LiZnAuSn [No. 216], at p = 6 GPa / PET-OMAD-S (machine-learned potential) / volume: 16 Å³ per atom